HSE run on alpha-quartz SiO2 (P3221), interstitial Cu, charge +2, spin 1/2, about C1 symmetry, nucleus: O with 2 Si at 1.63 to 1.66 Å, 2.44 Å from the atom with the most spin finished: l = 1 component of the spin population in the atom's PAW sphere = 0.010 electrons